Calculations on olivine MgLiAsO4 (010) (half a layer of Li termination above O, from the bulk band edges) with DFT (r2SCAN) yield an ionization potential of 7.39 eV. Calculations on the (101) surface of KCN in Pmmn (ending in CN over K, from the bulk band edges) with hybrid DFT (HSE06) yield an ionization potential of 7.30 eV. With r2SCAN+rVV10, we obtain for orthorhombic Ga2InCl7 (010) in No. 33 (Cl termination above half a layer of Cl and Cl, from the bulk band edges) an ionization potential of 7.02 eV. With hybrid DFT (HSE06), we obtain for orthorhombic NiLa4LiO8 (131) in No. 65 (half a layer of O termination above 2 La, from the bulk band edges) an ionization potential of 6.48 eV. Calculations on rhombohedral TiSc2CaO6 (11-20) in No. 146 (2 O termination above O, from the bulk band edges) with DFT (r2SCAN) yield an ionization potential of 6.44 eV. Calculations on orthorhombic SnCaBa (001) in No. 62 (Ba termination above Sn, from the bulk band edges) with DFT (r2SCAN) yield an ionization potential of 2.40 eV. Calculations on triclinic MnCs3O3 (001) in No. 2 (O termination above Cs, from the bulk band edges) with r2SCAN+U (remark: The ionisation energy lies outside the usual range, so it may be wrong) yield an ionization potential of 1.59 eV. Calculations on the (010) surface of Ba2LaAlTe5 in Cmc21 (ending in Te over Te, from the bulk band edges) with r2SCAN+rVV10 yield an ionization potential of 5.86 eV. With DFT (r2SCAN), we obtain for tetragonal ZrAg2F6 (101) in No. 136 (AgF termination above F, from the bulk band edges) an ionization potential of 6.48 eV. With DFT (r2SCAN), we obtain for orthorhombic WY2O6 (010) in No. 19 (Y termination above O, from the bulk band edges) an ionization potential of 7.20 eV. Calculations on tetragonal AuI (001) in No. 138 (I termination above 2 Au, from the bulk band edges) with r2SCAN+rVV10 yield an ionization potential of 4.97 eV. Calculations on cubic Gd2O3 (110) in No. 206 (Gd4O6 termination above GdO2, from the bulk band edges) with hybrid DFT (HSE06) yield an ionization potential of 5.53 eV. With hybrid DFT (HSE06), we obtain for orthorhombic K2PO3F (001) in No. 62 (O (out of OF) termination above F (out of OF), K, P, 2 O, K, K, 2 O, P, K, OF, OF and K, from the bulk band edges) an ionization potential of 7.20 eV. With r2SCAN+rVV10, we obtain for cubic ordered AlSb0.25As0.75 (210) in No. 215 (Al termination above SbAs, from the bulk band edges) an ionization potential of 5.15 eV. Calculations on monoclinic PtSr8Si2O14 (100) in No. 5 (O termination above O and Sr, from the bulk band edges) with DFT (r2SCAN) yield an ionization potential of 4.22 eV. Calculations on the (112) surface of CsSbClF3 in I-42m (ending in half a plane of Cl over 2 Cs, from the bulk band edges) with hybrid DFT (HSE06) yield an ionization potential of 6.49 eV.